Simulation summary

[HSE06 ΔSCF on r²SCAN+rVV10 geometries] clean β-Si3N4(0001) surface, surface Si atom (bonded to 4 N; 0.5 Å below the adsorbate-free surface's top heavy atom) beside reacted CHF3 (split into CHF (on N) and 2 × F (on Si)), 0.67 nm⁻² coverage (remark: its lab check passed, but had no case like this; the surface is metastable, as it has a lower form; other products may be lower; less sure, as electrons probably drifted into a level that the hole pulls down): E_B(Si 2p3/2) (adsorbate-free surface E_vac = 0, calibrated to one experimental line) = 108.55 eV, Si 2p3/2 binding energy shift relative to the substrate peak = 1.74 eV
[PBEsol ΔSCF on r²SCAN+rVV10 geometries] Si(100)-(2×1) with every dimer capped by one NH2 and one H, the NH2 groups aligned on one side of the row, Si atom (bonded to 3 Cl and Si, and to N of the surface) of intact adsorbed Si2Cl6, 0.85 nm⁻² coverage (remark: its lab check passed, but had no case like this): E_B(Si 2p3/2) (adsorbate-free surface E_vac = 0, calibrated to one experimental line) = 106.52 eV, Si 2p3/2 binding energy shift relative to the substrate peak = 3.13 eV
[PBEsol ΔSCF on r²SCAN+rVV10 geometries] buckled-dimer Si0.5Ge0.5(100)p(2×2) surface without adsorbates, surface Si atom (bonded to H, Si and 2 Ge; 0.5 Å below the adsorbate-free surface's top heavy atom) beside reacted AsH3 (split into AsH2 (on Si) and H (on Si)), 0.82 nm⁻² coverage (remark: its lab check passed, but had no case like this; one random arrangement of the alloy; other products may be lower): E_B(Si 2p3/2) (adsorbate-free surface E_vac = 0, calibrated to one experimental line) = 104.37 eV, Si 2p3/2 binding energy shift relative to the substrate peak = 0.08 eV
[r²SCAN ΔSCF on r²SCAN+rVV10 geometries] SiO2 (amorphous, 4.1 surface F per nm²), surface Si atom (bonded to 4 O, and to C of the adsorbate; 2.9 Å below the adsorbate-free surface's top heavy atom) beside intact adsorbed 1,3-dimethylimidazol-2-ylidene, 0.69 nm⁻² coverage (remark: its lab check passed, but had no case like this; one small patch, and a learned potential made the glass; the surface is metastable, as it has a lower form): E_B(Si 2p3/2) (adsorbate-free surface E_vac = 0, calibrated to one experimental line) = 108.92 eV, Si 2p3/2 binding energy shift relative to the substrate peak = -0.59 eV, Si 2p3/2 XPS shift due to initial-state effects, measured from the substrate's own peak = -0.19 eV, final-state term of ΔE_B(Si 2p3/2) relative to the substrate peak = -0.40 eV